r²SCAN gives Ba2SrWO6 (C2/m) a density of 6.73 g/cm³, an energy above competing phases of -39 meV/atom and a cohesive energy of 6.08 eV/atom. r²SCAN gives Sr2EuSnS4 (P2/m) a density of 4.48 g/cm³, an energy above competing phases of 56 meV/atom and a cohesive energy of 4.52 eV/atom. r2SCAN+rVV10 predicts that Sr₂Cr(BO₃)₂ (C2/m) has a density of 4.41 g/cm³ and a cohesive energy of 6.25 eV/atom. r²SCAN gives SrCdOsO₅ (C2/c) a density of 7.18 g/cm³, an energy above competing phases of 80 meV/atom and a cohesive energy of 4.81 eV/atom. r²SCAN predicts that K₂Na₂BeP₂ (R3̄m) has a density of 1.67 g/cm³, an energy above competing phases of 46 meV/atom and a cohesive energy of 2.54 eV/atom. PBE gives LiV₂B₆ (P6/mmm) a density of 4.08 g/cm³, a cohesive energy of 6.10 eV/atom and a states at Fermi level of 0.31 per eV per atom. r²SCAN predicts that Zn₃W₅N₈ (R3m) has a density of 12.60 g/cm³, an energy above competing phases of 221 meV/atom, a cohesive energy of 5.40 eV/atom and a states at Fermi level of 0.21 per eV per atom. r²SCAN predicts that Na₂CaSe₂ (Pbcn) has a density of 2.83 g/cm³ and a cohesive energy of 3.41 eV/atom. PBE predicts that Fe2CoGa (P-43m) has a density of 8.47 g/cm³, an energy above competing phases of 26 meV/atom, a cohesive energy of 4.52 eV/atom and a states at Fermi level of 0.90 per eV per atom. r²SCAN predicts that NaLuHf₂O₆ (R3) has a density of 8.48 g/cm³, an energy above competing phases of 34 meV/atom and a cohesive energy of 7.02 eV/atom. r²SCAN gives L21 GdCu₂In a density of 9.08 g/cm³, an energy above competing phases of 40 meV/atom, a cohesive energy of 3.88 eV/atom and a states at Fermi level of 0.34 per eV per atom. r²SCAN predicts that KAsTe₂ (C2/c) has a density of 3.90 g/cm³, an energy above competing phases of 41 meV/atom and a cohesive energy of 2.57 eV/atom. PBE predicts that B2 SmTl has a density of 10.23 g/cm³, an energy above competing phases of -33 meV/atom and a states at Fermi level of 0.71 per eV per atom. PBE gives Ti₄Fe₂SiP₂ (Amm2) a density of 5.40 g/cm³, an energy above competing phases of 48 meV/atom, a cohesive energy of 5.65 eV/atom and a states at Fermi level of 0.72 per eV per atom. r2SCAN+rVV10 predicts that OsReCl₆ (P3̄1m) has a density of 5.27 g/cm³, an energy above competing phases of 129 meV/atom, a cohesive energy of 3.70 eV/atom and a states at Fermi level of 0.28 per eV per atom. Experimentally, Lu2S3 (corundum, R-3c) has a density of 6.26 g/cm³. PBE predicts that lutetium sulfide (Lu₂S₃) (Pnma) has a density of 5.97 g/cm³, an energy above competing phases of 28 meV/atom and a cohesive energy of 5.51 eV/atom. When Tl2SnS3 (C2/m) is measured, the density is 6.27 g/cm³ (monoclinic). r2SCAN+rVV10 predicts that Tl₂SnS₃ (C2/m) has a density of 6.36 g/cm³, an energy above competing phases of 18 meV/atom and a cohesive energy of 3.40 eV/atom. PBEsol predicts that BaSmRu (Pbcm) has a density of 7.65 g/cm³ and a states at Fermi level of 0.65 per eV per atom. PBE gives Li₅N₂H₂(NH₂) (P1) a density of 1.37 g/cm³, an energy above competing phases of 28 meV/atom and a cohesive energy of 3.22 eV/atom. r2SCAN+rVV10 predicts that LaPdSb (F4̄3m) has a density of 7.76 g/cm³, an energy above competing phases of 32 meV/atom and a cohesive energy of 5.06 eV/atom. r2SCAN+rVV10 gives BaNiAs (P6̄m2) a density of 6.37 g/cm³, an energy above competing phases of 79 meV/atom, a cohesive energy of 4.22 eV/atom and a states at Fermi level of 0.79 per eV per atom. Experiment gives MgTi2O4 (spinel, Fd-3m) a density of 4.05 g/cm³ (pycnometry). r2SCAN+U predicts that MgTi₂O₄ (I4₁/a) has a density of 3.89 g/cm³ and an energy above competing phases of -13 meV/atom. r²SCAN gives chalcopyrite AuInTe₂ a density of 7.05 g/cm³, an energy above competing phases of 39 meV/atom, a cohesive energy of 2.89 eV/atom and a states at Fermi level of 0.00 per eV per atom. In experiments on ReO3 (Pm-3m), the density is 7.424 g/cm³ (cubic, 293 K, X-ray density). r²SCAN predicts that cubic rhenium trioxide has a density of 7.40 g/cm³, an energy above competing phases of -124 meV/atom, a cohesive energy of 5.78 eV/atom and a states at Fermi level of 0.21 per eV per atom. PBE predicts that Tb₃Nb₂B₁₀ (P6/mmm) has a density of 7.88 g/cm³, an energy above competing phases of -37 meV/atom and a states at Fermi level of 0.17 per eV per atom. r²SCAN predicts that K₄Te₂(CO₃) (P6̄m2) has a density of 2.86 g/cm³, an energy above competing phases of 18 meV/atom and a cohesive energy of 3.95 eV/atom. Measurements on Nb3Si (hexagonal) find a density of 7.8 g/cm³. r²SCAN predicts that A15 Nb3Si (Pm-3n) has a density of 7.69 g/cm³, an energy above competing phases of 85 meV/atom, a cohesive energy of 6.40 eV/atom and a states at Fermi level of 1.30 per eV per atom. r2SCAN+rVV10 gives LiCu3Se3 (P21/m) a density of 5.56 g/cm³, a cohesive energy of 3.57 eV/atom and a states at Fermi level of 0.455 per eV per atom. r2SCAN+U gives RbAgFe₂O₄ (P6₃22) a density of 4.81 g/cm³ and an energy above competing phases of 192 meV/atom. r²SCAN gives TaRuGe (Pnma) a density of 12.82 g/cm³, an energy above competing phases of 46 meV/atom, a cohesive energy of 6.44 eV/atom and a states at Fermi level of 0.65 per eV per atom. Experimentally, KSbF6 (cubic, Ia-3) has a density of 3.457 g/cm³. PBE predicts that KSbF6 (P42/mcm) has a density of 3.14 g/cm³, an energy above competing phases of 7 meV/atom and a cohesive energy of 3.86 eV/atom. r2SCAN+rVV10 predicts that strontium bromide iodide (SrIBr) (Pnma) has a density of 4.93 g/cm³, an energy above competing phases of -16 meV/atom and a cohesive energy of 3.84 eV/atom.